tetragonal La₂IrAu₃Ga₄ (P4̄m2, #115); r²SCAN; electron occupation of the 5d subshell per lanthanum atom: 2.1; La 5d-band center vs. E_F (occupied states): -2.65 eV; electron occupation of the 4f subshell per lanthanum atom: 0.2; La 4f-band center vs. E_F (occupied states): -1.97 eV; electron occupation of the 5d subshell per iridium atom: 8.1; Ir 5d-band center vs. E_F (occupied states): -2.49 eV
La2Ni4Al5 (Fmmm); r²SCAN; ħω_p (intraband, unscreened): 3.43 eV; lowest principal unscreened plasma frequency: 3.10 eV; lowest plasmon energy: 14.25 eV; solar energy absorption of an opaque layer: 44 %; visible light transmittance of a 10 nm film: 25 %; bandwidth of hyperbolic dispersion: 0.00 eV
tetragonal AgHgF₄ (I4/mcm, #140); r²SCAN; atomic volume: 14.0 Å³ per atom
monoclinic NiPuBr₆ (C2/m, #12); r2SCAN+U+rVV10; atomic volume: 29.7 Å³ per atom
orthorhombic TbFeC₂ (Amm2, #38); r²SCAN; B_0: 155 GPa
orthorhombic BaZnO₂ (Pna2₁, #33); r²SCAN; mean Bader atomic volume of barium: 25.6 Å³; mean Bader atomic volume of zinc: 11.4 Å³; mean Bader atomic volume of oxygen: 15.6 Å³
tetragonal Ag₄As (I4/m, #87); r²SCAN; electron occupation of the 4d subshell per silver atom: 9.9; Ag 4d-band center vs. E_F (occupied states): -4.81 eV; electron occupation of the 4s subshell per arsenic atom: 1.9; As 4s-band center vs. E_F (occupied states): -10.86 eV; electron occupation of the 4p subshell per arsenic atom: 3.9; As 4p-band center vs. E_F (occupied states): -3.47 eV
Y16Mg3Pd4Al (R3m); r²SCAN; net magnetization: 0.00 Bohr magnetons per atom